Calculated properties

L21 VNi2Ga
functional: DFT-LDA
density of states within about 0.4 eV of the Fermi energy: 1.068 states/eV per atom

IrPd3 (I4/mmm)
functional: DFT (PBEsol)
density of states within about 0.4 eV of the Fermi energy: 1.451 states/eV per atom

ZnPbSe2 (P4/mmm, no. 123)
functional: DFT (PBEsol)
density of states within about 0.4 eV of the Fermi energy: 0.230 states/eV per atom
enthalpy of mixing ΔH_mix from the Fm-3m end members PbSe and ZnSe: 159.8 meV/atom

RbO8 (P4/mmm, no. 123)
functional: DFT-LDA
density of states within about 0.4 eV of the Fermi energy: 0.348 states/eV per atom